## Nb5Ru3 (space group P4/mmm)
r2SCAN+SOC results
density of states within about 0.2 eV of the Fermi energy: 1.069 states/eV per atom

## Co3Mo(001) surface (space group Pmmn), slab thickness = 8.8 Å
GGA-PBEsol results
density of states within about 0.2 eV of the Fermi energy: 1.115 states/eV per atom
spin polarisation in the vicinity of the Fermi level: -33.87 %
largest on-site spin moment: 1.321 μB

## CuOPU(100) surface (space group P4/nmm), slab thickness = 3.7 Å
r2SCAN meta-GGA results
density of states within about 0.2 eV of the Fermi energy: 0.629 states/eV per atom
spin polarisation in the vicinity of the Fermi level: 93.28 %
largest on-site spin moment: 2.031 μB

## Zr2NbSe6 (space group C2/m)
HSE03 results
density of states within about 0.2 eV of the Fermi energy: 0.305 states/eV per atom

## Co4Pt2Cu (space group R-3m), (11-20) surface, 5.2 Å film
r2SCAN meta-GGA results
density of states within about 0.2 eV of the Fermi energy: 0.723 states/eV per atom
spin polarisation in the vicinity of the Fermi level: -55.49 %
largest on-site spin moment: 2.079 μB

## Ca3La2 (space group R-3m)
HSE06 hybrid DFT results
density of states within about 0.2 eV of the Fermi energy: 0.928 states/eV per atom

## AgAlY(11-20) surface (space group P-6m2), slab thickness = 4.6 Å
HSE12s results
remark: doubtful: the cells may differ in a second way, such as a distortion that only some of them made, so their differences needn't come from the stated change
density of states within about 0.2 eV of the Fermi energy: 0.748 states/eV per atom

## SiTaZr (space group I4/mmm)
r2SCAN meta-GGA results
density of states within about 0.2 eV of the Fermi energy: 0.471 states/eV per atom

## LaYAsSb (space group R3m)
vdW-DF-cx results
density of states within about 0.2 eV of the Fermi energy: 0.147 states/eV per atom

## Ge6Mo2W(010) surface (space group Immm), slab thickness = 16.4 Å
r2SCAN meta-GGA results
density of states within about 0.2 eV of the Fermi energy: 0.416 states/eV per atom

## As3Se4 (space group R-3m), sheet, layer count 1
rev-vdW-DF2 results
density of states within about 0.2 eV of the Fermi energy: 0.397 states/eV per atom

## GaLaNi2(10-10) surface (space group P63/mmc), slab thickness = 10.8 Å
r2SCAN meta-GGA results
remark: doubtful
density of states within about 0.2 eV of the Fermi energy: 0.699 states/eV per atom

## In6LaY2 (space group P6/mmm)
DFT-LDA results
remark: doubtful
density of states within about 0.2 eV of the Fermi energy: 0.449 states/eV per atom

## GePdPt(100) surface (space group P4/nmm), slab thickness = 3.8 Å
r2SCAN+SOC results
remark: doubtful
density of states within about 0.2 eV of the Fermi energy: 0.369 states/eV per atom

## GaRu2V2(010) surface (space group Cmcm), slab thickness = 10.6 Å
GGA-PBEsol results
density of states within about 0.2 eV of the Fermi energy: 1.032 states/eV per atom

## EuGe3Pt(100) surface (space group I4mm), slab thickness = 8.9 Å
HSE06 hybrid DFT results
remark: doubtful
density of states within about 0.2 eV of the Fermi energy: 0.336 states/eV per atom

## Ga2La2Zn (space group C2/m)
DFT-LDA results
density of states within about 0.2 eV of the Fermi energy: 0.731 states/eV per atom

## Fe2MnNi3 (space group Amm2)
HISS results
density of states within about 0.2 eV of the Fermi energy: 0.273 states/eV per atom
spin polarisation in the vicinity of the Fermi level: -20.98 %
largest on-site spin moment: 3.842 μB

## η-manganese(II) nitride(101) surface, slab thickness = 8.2 Å
r2SCAN meta-GGA results
remark: not the ground state
density of states within about 0.2 eV of the Fermi energy: 0.433 states/eV per atom
spin polarisation in the vicinity of the Fermi level: -16.86 %
largest on-site spin moment: 3.712 μB

## CaMg5Cu2 (space group Immm)
r2SCAN meta-GGA results
density of states within about 0.2 eV of the Fermi energy: 0.448 states/eV per atom

## N2NiY2(110) surface (space group I4/mmm), slab thickness = 9.7 Å
EV93 results
density of states within about 0.2 eV of the Fermi energy: 0.200 states/eV per atom

## Co6Ru(10-11) surface (space group R-3), slab thickness = 12.4 Å
GGA-PBEsol results
density of states within about 0.2 eV of the Fermi energy: 1.530 states/eV per atom
spin polarisation in the vicinity of the Fermi level: -28.39 %
largest on-site spin moment: 1.907 μB

## IrNb5Rh4 (space group P4/mmm)
HISS results
density of states within about 0.2 eV of the Fermi energy: 0.674 states/eV per atom

## CaRh2Si2(100) surface (space group I4/mmm), slab thickness = 6.1 Å
HSE06 hybrid DFT results
remark: doubtful
density of states within about 0.2 eV of the Fermi energy: 0.421 states/eV per atom